| Crystal | Space group | System | Theory | Remark | Result |
|---|---|---|---|---|---|
| ordered Mg₀.₇₅Cd₀.₂₅O | Cm | - | DFT-PBEsol | - | lattice constant a 10.73 Å; lattice constant b 3.580 Å; lattice constant c 10.77 Å; density 4.226 g/cm³; mean distance to the nearest neighbour 2.058 Å; β of the conventional cell 108.7 ° |
| Mo₃WSe₂Te₆ | Imm2 | - | rVV10 | - | longest distance from W to its first shell of neighbours 2.758 Å |
| ZnCd₂PbSe₄ | P3m1 | under 1.5 GPa | HSE06@PBE | - | computed band gap 1.74 eV |
| HgCu₂SiSe₄ | I4̄ | (001)-plane biaxial strain: -0.8% | DFT-PBE | doubtful | mean in-plane stress, positive in tension -0.561 GPa |
| VNbO4 | I-4m2 | spins ferromagnetic | DFT-r2SCAN | - | volume 12.4 Å³/atom |
| ordered Si₀.₅Ge₀.₂₅Sn₀.₂₅ | P3m1 | +2.4% (112̄0) biaxial strain, out-of-plane dimension fixed | RPBE | - | computed band gap 0.00 eV |
| ScGaAl2O6 | R3 | R3 order with 50% unlike pairs | DFT-PBEsol | - | formation energy -2.93 eV/atom |
| Ge₂Al₂O₅ | P3̄m1 | fixed Ge₂Ga₂O₅ cell | rev-vdW-DF2 | - | computed band gap 0.52 eV |